First-principles data

At the r2SCAN meta-GGA level, the Co vacancy on Si-terminated fluorite CoSi2(111) (ideal cut, lowest-energy termination) (remark: not checked against measurements; the saddle point is unconfirmed; this ideal face wouldn't be stable in equilibrium) shows a magnitude of the transition-state imaginary frequency ν‡ of 4.3 THz. At the r2SCAN meta-GGA level, a vacant Pd site on the Pd/Si-terminated (10-10) facet of Pd₂Si (structure type Fe₂P) (ideal cut, lowest-energy termination) (remark: not checked against measurements; a lower path may exist; the crystal distorts easily, so it may depend on the cell) shows a magnitude of the imaginary mode frequency at the saddle point for the hop across [001] of 1.9 THz.